DFT results

cubic Mo in Im-3m, substitutional chlorine dopant, 108-site supercell / r2SCAN meta-GGA / Bader charge on Cl: -0.79 e / shortest chlorine-molybdenum distance: 2.52 Å / off-center displacement of Cl: 0.40 Å / nearest-neighbour coordination of chlorine: 5 / relaxation volume ΔV_rel: 1.0 Å³ / minimum elastic dipole eigenvalue P_min: 1.4 eV
hydroxylated wurtzite ZnO(10-10) bearing terminal OH, bridging OH and H2O at 3.0, 3.0 and 3.0 per nm² respectively, Cl atom (in Cl5Si2; bonded to Si; one of 5 alike) of the adsorbed product of the step O-H* + Si2Cl6 → O-Si(SiCl3)Cl2* + HCl (SiCl3 = trichlorosilyl), coverage 0.75 per nm² / r2SCAN on r2SCAN+rVV10 geometries (remark: the product may have lower forms) / atoms-in-molecules (AIM) charge on Cl in the ground state: -0.74 e / Bader charge on Cl in the core-hole state, including the charge of the hole: 0.01 e / Bader electrons gained by the adsorbate upon core-hole creation (overestimates the charge transfer): 0.08 / initial-state ΔBE(Cl 2p3/2) range across like atoms (max − min): 0.40 eV